Computed values

- Mg₃AsN [Pnma, no. 62], neutral point defect v_N, in the nitrogen-rich limit: r²SCAN defect formation energy 4.33 eV
- Lu₃HfV₄O₁₂ [P2₁/m, no. 11], neutral point defect Va_O, in the oxygen-rich limit: r²SCAN defect formation energy 6.02 eV
- KZnH₃ [C2/c, no. 15], neutral point defect v_Zn, in the zinc-rich limit: r²SCAN defect formation energy 0.84 eV
- h-BN, neutral point defect v_B, in the boron-rich limit: r2SCAN+rVV10 defect formation energy 10.14 eV
- La₃SbTe₃ [P2₁3, no. 198], neutral point defect v_Te, in the tellurium-rich limit: r2SCAN+rVV10 defect formation energy 3.55 eV
- Hf₁₃Mo₃N₁₆ [Pm3̄m, no. 221], neutral point defect v_N, in the nitrogen-rich limit: r²SCAN defect formation energy -0.72 eV
- Be₇C₂N₂ [Fd3̄m, no. 227], neutral point defect v_N, in the nitrogen-rich limit: r²SCAN defect formation energy 5.63 eV
- Y₃SiN₄F [I4/mcm, no. 140], neutral point defect v_N, in the nitrogen-rich limit: r²SCAN defect formation energy 4.52 eV
- K₁₂Hg₂AsTe₅ [R3̄m, no. 166], neutral point defect v_Te, in the tellurium-rich limit: r2SCAN+rVV10 defect formation energy 3.75 eV
- Sr₃Mg₂As₂Te₂ [R3̄m, no. 166], neutral point defect v_Te, in the tellurium-rich limit: r2SCAN+rVV10 defect formation energy 4.52 eV
- Ir19Al16Si26 [C2], neutral Ir vacancy, Ir-rich: r²SCAN defect formation energy 0.59 eV
- Cs₁₂Ag₅CuGeTa₅Te₅S₁₉ [P1, no. 1], neutral point defect v_Ag, in the silver-rich limit: r2SCAN+rVV10 defect formation energy 1.22 eV
- Sc₆Al₄B₉ [P3̄m1, no. 164], neutral point defect v_Al, in the aluminum-rich limit: r²SCAN defect formation energy 0.49 eV
- TiNiPd₂ [P6₃/mmc, no. 194], neutral point defect v_Ni, in the nickel-rich limit: r²SCAN defect formation energy 1.77 eV
- Ni₂CuAl₃ [P3̄m1, no. 164], neutral point defect v_Cu, in the copper-rich limit: r²SCAN defect formation energy 0.16 eV
- BaIrGe3 [Cmcm], neutral Ba vacancy, Ba-rich: r²SCAN defect formation energy 3.86 eV
- CoAl2O4 [P4122], neutral O vacancy, O-rich: r2SCAN+U+rVV10 defect formation energy 6.32 eV
- Mn₂FeCr₅N₈ [P4/mmm, no. 123], neutral point defect v_N, in the nitrogen-rich limit: r²SCAN defect formation energy 0.26 eV
- Sr₃BSbN₂ [P2₁2₁2₁, no. 19], neutral point defect v_N, in the nitrogen-rich limit: r2SCAN+rVV10 defect formation energy 3.81 eV
- MgIr₈Ga₇ [Pm3̄m, no. 221], neutral point defect v_Ir, in the iridium-rich limit: r²SCAN defect formation energy 0.39 eV
- NaSr₄CuSb₂Te₂ [Pmmn, no. 59], neutral point defect v_Te, in the tellurium-rich limit: r2SCAN+rVV10 defect formation energy 4.59 eV
- LiBN [Immm, no. 71], neutral point defect v_B, in the boron-rich limit: r2SCAN+rVV10 defect formation energy 4.48 eV
- Mg₂CoNiIr₂ [Cmcm, no. 63], neutral point defect v_Mg, in the magnesium-rich limit: r²SCAN defect formation energy 2.76 eV
- WIrAl [F4̄3m, no. 216], neutral point defect v_Al, in the aluminum-rich limit: r²SCAN defect formation energy 4.43 eV